First-principles data

ZrRuIrAl in F-43m
functional: PBEsol+DMFT
calculated bandgap energy: 0.0 eV

GaAl2P2As in I-4m2, +4.5% biaxial strain in the (001) plane
functional: PBEsol+D3(BJ)
V/N: 22 Å^3/atom